First-principles data

Pd2Pt5Au3Ag [Cm, No. 8] by DFT-LDA (remark: doubtful: it includes the strain energy of another functional's geometry) → energy of mixing from Pd2Au8Ag and Pd2Pt8Ag in the C2/m structure 62.24 meV/atom